Computed values

When Ni2AgCuIn2 [P3m1] (-2% biaxial strain in the (11-20) plane) is calculated with r2SCAN meta-GGA (remark: doubtful), the ΔE vs. the undeformed cell is 7.075 meV/atom.

When HfMoGe [Pnma] (+0.5% uniaxial strain parallel to [010]) is calculated with DFT (PBEsol) (remark: without LO-TO splitting), the maximum zone-center phonon frequency (no LO-TO splitting) is 311 cm^-1.

When IrPt3 [P4/mmm] is calculated with DFT-LDA, the average electron speed at the Fermi level is 3.496 10⁵ m/s.

When ordered Mg0.25Hg0.125Zn0.625Se [P3m1] (constrained to the Mg2HgZn5S8 lattice) is calculated with GW (G₀W₀@PBEsol), the calculated lowest direct band-gap energy E_dir is 1.797 eV.

When LiAgGa2Te4 [I-4] (+2.4% uniaxial strain along [110]) is calculated with PET-OMat-S (machine-learned potential), the V/N is 31.4 Å³ per atom.

When LaNbSe4 [P2/c] is calculated with r2SCAN meta-GGA, the V/N is 27.0 Å³ per atom.

When TiSiC2 [P-4m2] is calculated with GLLB-SC, the electron effective mass m* is 0.50 m₀.

We ran vdW-DF-C09 on NaIBr6 [R-3] and found that its E_f is -0.95 eV/atom.

When H2InCl5 [P1] is calculated with HSE06+D3(BJ) (remark: without LO-TO splitting), the maximum zone-center phonon frequency (no LO-TO splitting) is 2792 cm^-1.

We ran r2SCAN+D4 on Zn3STeSe [Cc] (remark: doubtful: it includes the strain energy of another functional's geometry) and found that its energy relative to the composition-weighted average of Zn3SSe2 and Zn3STe2 in their Cc forms is 8.959 meV/atom.

When CrNiO3 [R-3] is calculated with PBEsol+DMFT, the largest local d moment surviving at long times in the paramagnet is 1.965 μ_B and the instantaneous d-shell moment (maximum over sites) is 2.380 μ_B.

We ran rev-vdW-DF2 on ordered Sr0.5Ca1.5P [R-3m] and found that its V/N is 35.9 Å³ per atom.